Computed values

bare Rh(111) slab, surface Rh atom (bonded to 9 Rh, and to B of the adsorbate; level with the adsorbate-free surface's top heavy atom; one of 2 alike) beside reacted BCl3 (split into BCl2 (on Rh) and Cl (on Rh)), coverage 1.01 per nm² | PBEsol ΔSCF on r²SCAN+rVV10 geometries (remark: its lab check passed, but had no case like this; other products may be lower) | BE(Rh 3d5/2) relative to the Fermi edge with single-line experimental calibration 306.83 eV | Rh 3d5/2 binding energy shift relative to the substrate peak -0.39 eV